Simulation summary

[HSE06 ΔSCF on r2SCAN+rVV10 geometries] (101) face of alpha-cristobalite SiO2 carrying 4.9 hydroxyls per square nanometre as single silanols, O atom (in C6H15HfO3; bonded to H and Hf; accepting an H bond from O) of the adsorbed product of the step O-Hf(OiPr)3* + H2O → O-Hf(OH)(OiPr)2* + iPrOH (earlier: Hf(OiPr)4 monomer binds at O-H and loses OiPr as iPrOH), θ = 0.61 nm⁻² (remark: its lab check passed, but had no case like this; the product may have lower forms): O 1s binding energy (referenced to the vacuum level of the adsorbate-free surface, calibrated to one measured line) = 537.60 eV, O 1s CLS relative to the substrate component = -0.35 eV
[r2SCAN ΔSCF on r2SCAN+rVV10 geometries] clean (001)-oriented monoclinic HfO2 surface, surface O atom (bonded to 2 Hf, and to Ti of the adsorbate; 0.3 Å above the adsorbate-free surface's top heavy atom; one of 2 alike) beside reacted TiCl4 (split into Cl3Ti (on Hf and O) and Cl (on Hf)), θ = 0.95 nm⁻² (remark: its lab check passed, but had no case like this; the surface is metastable, as it has a lower form; other products may be lower): O 1s binding energy (referenced to the vacuum level of the adsorbate-free surface, calibrated to one measured line) = 536.34 eV, O 1s CLS relative to the substrate component = 0.30 eV, ΔBE_initial(O 1s) vs. substrate peak = 0.36 eV, final-state relaxation term in BE(O 1s) − BE(substrate O 1s) = -0.06 eV
[r2SCAN ΔSCF on r2SCAN+rVV10 geometries] α-Al2O3 (0001) (hydroxylated, bridging OH: 15.3 nm⁻²), surface O atom (bonded to 2 Al, and to Al of the adsorbate; accepting an H bond from O; 0.1 Å below the adsorbate-free surface's top heavy atom) beside the adsorbed product of the step O-AlMe(OiPr)* + H2O → O-Al(OH)(OiPr)* + CH4 (earlier: AlMe2(OiPr) monomer binds at O-H and loses Me as CH4), θ = 0.73 nm⁻² (remark: its lab check passed, but had no case like this; the product may have lower forms): O 1s binding energy (referenced to the vacuum level of the adsorbate-free surface, calibrated to one measured line) = 533.87 eV, O 1s CLS relative to the substrate component = -0.37 eV, ΔBE_initial(O 1s) vs. substrate peak = -0.73 eV, final-state relaxation term in BE(O 1s) − BE(substrate O 1s) = 0.36 eV
[RPBE ΔSCF on r2SCAN+rVV10 geometries] uncovered (0001) face of ruthenium, O atom (in MoO2; bonded to Mo) of the adsorbed product of the step MoO2Cl* → MoO2* + Cl* (earlier: MoO2Cl2 dissociates at its bond to Cl), θ = 0.99 nm⁻² (remark: its lab check passed, but had no case like this; the product may have lower forms): O 1s binding energy (referenced to the Fermi level, calibrated to one measured line) = 528.98 eV
[r2SCAN ΔSCF on r2SCAN+rVV10 geometries] bare non-crystalline InGaZnO4, surface O atom (bonded to Ga, and to C of the adsorbate; 0.2 Å above the adsorbate-free surface's top heavy atom) beside intact adsorbed CO, θ = 0.86 nm⁻² (remark: its lab check passed, but had no case like this; one small patch, and a learned potential made the glass; a bond of the surface opens): O 1s binding energy (referenced to the vacuum level of the adsorbate-free surface, calibrated to one measured line) = 537.20 eV, O 1s CLS relative to the substrate component = 1.16 eV, ΔBE_initial(O 1s) vs. substrate peak = 0.51 eV, final-state relaxation term in BE(O 1s) − BE(substrate O 1s) = 0.65 eV